DFT results

| formula | space group | system | method | remark | result |
|---|---|---|---|---|---|
| Te2PbO6 | P21/c | - | DFT (PBEsol) | doubtful | formation enthalpy -1.01 eV atom⁻¹ |
| vacancy-ordered double perovskite K2PtBr6 | - | +3% biaxial strain parallel to (001) | DFT (PBEsol) | - | strain-induced change in total energy 3.483 meV atom⁻¹; ⟨σ∥⟩ (tension positive) 0.555 GPa |
| Mn6IrNiN2 | P4/mmm | at 2.5 gigapascals | DFT-LDA | - | cell length a 3.648 angstrom; unit-cell edge length c 7.286 angstrom; ρ 10.42 g/cm^3; average nearest-neighbor distance 1.968 angstrom; minimum distance from Ni to its nearest neighbors 2.579 angstrom; longest Ni bond length in the first coordination shell 2.582 angstrom |
| CSnO4 | C2 | - | SevenNet-0 (machine-learned potential) | - | bulk modulus K 82 GPa |